Computed values

Q: What does DFT (LDA) give for a Ga-on-vanadium substitution (Ga_V) in S2Se2SnV in P-3m1, no. 164 (1/4 substitution) (remark: doubtful)?
A: The substitution energy is 1.21 eV.

Task: estimate the DFT-HSE06 result for a neutral W-on-Nb antisite (site 3 of 3) in TaNb3W2C3 in P3m1 (36-atom cell, from the pure elements) (remark: doubtful: it includes the strain energy of another functional's geometry).
Answer: formation enthalpy 1.05 eV

Q: What does DFT-HSE06 give for the (110) surface of In3Ga2Te5 in I4/mmm (12.1 Å film)?
A: The calculated band gap is 0.00 eV.

Q: What does DFT-HSE06 give for a neutral N interstitial in Sc4GeSe3 in I4/mmm (32-atom cell, from the pure elements) (remark: doubtful: it includes the strain energy of another functional's geometry)?
A: The formation enthalpy is 0.05 eV.